{"compound": "interstitial Pb in fluorinated silica glass (SiOF) containing 7% F", "system": "for q = 0, averaged over cells with only the lowest-energy site of each counted", "method": "DD-PBE0 on r2SCAN geometries", "remark": "not checked against measurements; the glass is a bond-switching model", "dissolution energy with respect to a free Pb atom [eV]": 0.13}
{"compound": "amorphous organosilicate dielectric (SiCOH) with a CH2 bridge fraction of 0.25 (model composition Si32C16O48H32)", "system": "one NO molecule, at the minimum-energy site of one simulation cell, centre 3.08 Å from the closest atom of the guest-free glass, closest contact N···O = 2.88 Å", "method": "r2SCAN+rVV10", "remark": "not checked against measurements; the glass is a bond-switching model; the search can miss sites where the gas takes an electron or reacts", "E_sol (vs. free gas, < 0 if bound) [eV]": -0.28, "zero-point energy correction to the solution energy [eV]": 0.02}
{"compound": "an extra Mg atom in hydrogenated amorphous silicon carbide (SiC:H) with 42% H", "system": "charge +2, Fermi level at mid-gap, mean over cells' lowest sites", "method": "PBEsol on r2SCAN geometries", "remark": "not checked against measurements; the glass is a bond-switching model", "dissolution energy relative to bulk Mg [eV]": 2.59, "dissolution energy with respect to a free Mg atom [eV]": 0.87}
{"compound": "W2N", "space_group": "I41/amd", "system": "interstitial Cu", "method": "RPBE on r2SCAN geometries", "remark": "not checked against measurements; the host's order may not be its lowest; it pushes an atom of N off its site", "dissolution energy of Cu, referenced to bulk Cu [eV]": 3.82}
{"compound": "cobalt disilicide", "space_group": "Fm-3m, no. 225", "system": "Mo incorporated on the Co sublattice, rich conditions defined by equilibrium with the elemental solids or by vacancy formation energies falling to zero, other intermetallic or compound phases disregarded", "method": "RPBE on r2SCAN geometries", "remark": "not checked against measurements", "defect formation energy of dissolved Mo, Co-rich chemical potentials, bulk Mo reference [eV]": 2.52, "defect formation energy of dissolved Mo, Si-rich chemical potentials, bulk Mo reference [eV]": 1.29}
{"compound": "copper dialuminide", "space_group": "I4/mcm, no. 140", "system": "Ni incorporated on the Al sublattice", "method": "PBEsol on r2SCAN geometries", "remark": "not checked against measurements", "E_sol(Ni), μ_Ni = E_bulk(Ni), μ_Al = E_bulk(Al) [eV]": 0.30}
{"compound": "titanium disilicide", "space_group": "Fddd, no. 70", "system": "W incorporated on the Si sublattice, rich conditions defined by equilibrium with the elemental solids or by vacancy formation energies falling to zero, other intermetallic or compound phases disregarded", "method": "r²SCAN", "remark": "not checked against measurements", "defect formation energy of dissolved W, Ti-rich chemical potentials, bulk W reference [eV]": 1.18, "defect formation energy of dissolved W, Si-rich chemical potentials, bulk W reference [eV]": 1.97}
{"compound": "rhodium metal", "space_group": "Fm-3m, no. 225", "system": "S interstitial, most stable position, S coordination: 6 Rh, S source: S2(g)", "method": "RPBE on rescaled r2SCAN geometries", "remark": "not checked against measurements", "heat of solution without zero-point correction [eV]": 1.29, "zero-point-corrected dissolution energy (zero-point term from r²SCAN) [eV]": 1.35}